Calculated properties

compound & symmetry & theory & remark & highest zone-center phonon [cm⁻¹] \\
\hline
TaRuFeAl intermetallic & F-43m & HSE06 & without LO-TO splitting & 326 \\